DFT results

- C1 Hg1 Se1 Si1, Si_Se[0] defect in a sheet, 36-atom simulation cell, biaxially strained in-plane by +1.5%, relative to the pure elements: PET-OMAD-S (machine-learned potential) formation energy E_f 0.64 eV
- orthorhombic Al1 As2 Ga2 P1 (space group Imm2), P_Ga[0] defect, 30-atom host supercell, chemical potentials taken from the elemental phases: r2SCAN (remark: doubtful: it includes the strain energy of another functional's geometry) formation energy E_f 2.88 eV
- trigonal Cd1 S2 Se1 Zn2 (space group P3m1), O_i[0] defect, 24-atom host supercell, chemical potentials taken from the elemental phases: MACE-MPA-0 (machine-learned potential) (remark: doubtful) formation energy E_f -0.42 eV
- orthorhombic ordered Sn0.25Ge0.125Si0.625 (space group Amm2), V_Sn[0] defect (next to 4 Si), 32-atom host supercell, chemical potentials taken from the elemental phases: r2SCAN (remark: doubtful: the cell, or its vacuum, may be too small for this result) formation energy E_f 2.75 eV
- Cs2CoNiCl6 (space group P-3m1), neutral Cs interstitial, 30-atom cell, from the pure elements: PBE formation energy E_f -0.31 eV
- monoclinic Cl2 H4 Mg1 O2 (space group C2/m), Li_i[0] defect, 36-atom host supercell, chemical potentials taken from the elemental phases: PBE formation energy E_f 1.20 eV
- tetragonal ordered Sn0.2Si0.8C (space group I-4m2), Sn_i[0] defect, 50-atom host supercell, chemical potentials taken from the elemental phases: PBE+D3 (remark: doubtful: it includes the strain energy of another functional's geometry) formation energy E_f 10.61 eV
- trigonal Al2 N6 Sc3 Y1 (space group P3m1), V_Sc[0] defect (site 2 of 3), 48-atom host supercell, chemical potentials taken from the elemental phases: MACE-MPA-0 (machine-learned potential) formation energy E_f 7.57 eV
- Si-XII, V_Si[0] defect (site 1 of 2), 32-atom supercell at -1% equibiaxial strain parallel to (0001), pure elements as reservoirs: TPSS (remark: doubtful: it includes the strain energy of another functional's geometry) formation energy E_f 2.38 eV
- Sc4COCl4, neutral C-on-Cl antisite (site 1 of 2) in a sheet, 20-atom cell, from the pure elements: PBEsol formation energy E_f 5.45 eV
- Bi1 Sb1 Se2 Te1, V_Sb[0] defect in a sheet, 20-atom host supercell, chemical potentials taken from the elemental phases: LDA formation energy E_f 2.54 eV
- HfZrN2 (space group P-3m1), neutral N vacancy (next to 6 Zr), 36-atom cell, from the pure elements: PBEsol (remark: doubtful) formation energy E_f 3.44 eV